cupric oxide (CuO) [P42/mmc] | MS2 | mean density of states in a window of roughly ±0.4 eV centred on EF 0.555 states/eV per atom
TaNbW6Si6Ge2 [Fmm2] | PBEsol | cell volume per atom 15 A^3/atom